Task: estimate the HSE result for a Sb<sub>N</sub> center in wurtzite AlN in P6<sub>3</sub>mc (charge -1, spin 1/2, about Cs symmetry, nucleus: Al with 4 N at 1.86 to 1.93 Å and 1 Al at 2.63 Å, 2.63 Å from the atom with the most spin, mean of 2 alike) (remark: the isotropic part lacks core polarization).
Answer: ²⁷Al isotropic hyperfine coupling constant 8.91 MHz and ²⁷Al anisotropic hyperfine constant b (A∥ = a + 2b) 8.65 MHz

Q: What does DD-PBE0 on HSE06 geometries give for a Hf<sub>Al</sub>-V<sub>Al</sub> pair in alpha-Al<sub>2</sub>O<sub>3</sub> in R-3c (charge -1, spin 1/2, about C1 symmetry, nucleus: Al with 6 O at 1.83 to 1.96 Å, 1.87 Å from the atom with the most spin) (remark: the isotropic part lacks core polarization)?
A: The ²⁷Al isotropic hyperfine coupling constant is -24.7 MHz and the ²⁷Al anisotropic hyperfine constant b (A∥ = a + 2b) is 1.30 MHz.